r²SCAN+SOC gives LaMg₃Bi₃ (space group R3̄) (remark: The undoped crystal's own electrons and holes change the coefficient by 10 μV/K or more up to 10¹⁸ per cm³ at 600 K and up to 10¹⁹ at 900 K, and the second set's often at heavier doping and lower temperature too. Those values hang on the gap, and on giving electrons and holes the same relaxation time. r2SCAN usually makes a gap too narrow. HSE06 gives these bands a gap of 0.48 eV) an intrinsic carrier concentration at 300 K of 1.3e+15 cm⁻³, an intrinsic carrier concentration at 600 K of 6.8e+17 cm⁻³ and an intrinsic carrier concentration at 900 K of 6.9e+18 cm⁻³. HSE06+SOC gives p-type carriers in InAlN₂ (space group I4̄2d) a thermopower S with 1e+18 carriers/cm³ at 900 K of 831 uV/K, a thermopower S with 1e+19 carriers/cm³ at 900 K of 632 uV/K, a thermopower S with 1e+20 carriers/cm³ at 900 K of 435 uV/K and a thermopower S with 1e+21 carriers/cm³ at 900 K of 247 uV/K. DFT (r2SCAN) predicts that CuCo₃Sn₂S₈ (space group Imm2) (temp. 600 K) has an ω at 50% κ_ph accumulation (100 nm grains) of 57 cm⁻¹ and an ω at 90% κ_ph accumulation (100 nm grains) of 148 cm⁻¹. DFT (r2SCAN) predicts that Ba₃Zr₂O₇ (space group I4/mmm) (temp. 300 K) has a median phonon MFP for thermal transport of 4.3 nm, a median v_g of heat-carrying phonons of 3.0 km s⁻¹ and a median relaxation time of heat-carrying phonons of 2.3 ps.